K₄InI₄Br [Cm, #8] / WC (remark: doubtful: it includes the strain energy of another functional's geometry) / E_mix (ref. K₄InBr₅ and K₄InI₅, both I4/m): 4.251 meV atom⁻¹